First-principles data

Q: What does GGA-PBE give for ordered In0.5Al0.5N (Pmn21) (at 1.5 GPa)?
A: The calculated Eg (direct) is 1.015 eV.
Measurements on In0.5Al0.5N (alloy, wurtzite, P63mc) find an optical gap of 2.56 eV (film, sputtered on sapphire, degenerate n-type 10^20-10^21 cm-3, Burstein-Moss shifted).

Q: What does GGA-PBE give for MgCdPb2O4 (Pm) (+5.4% shear strain between [001] and [010]) (remark: doubtful)?
A: The reciprocal of the direction-averaged inverse hole effective mass is 2.707 mₑ.